Within HSE06 on r2SCAN geometries, an O atom (bonded to 3 In; 2.88 Å from the defect) at an O vacancy holding one H (charge -1; as H on metal; the missing O was bonded to 1 In, 1 Ga and 2 Zn; nearest metals Ga at 1.9 Å, Zn at 2.4 Å, Zn at 2.5 Å, In at 2.9 Å and Ga at 3.4 Å) in InGaZnO₄ (amorphous, quench rate = 270 K/ps) (remark: such values missed their lab check; a learned potential made the glass; it may ionize in a larger cell; metals trap two of the electrons, and in HSE06 such forms are almost never as stable as charge +1) is found to have a ¹⁷O QCC (C_Q) of 4.73 MHz.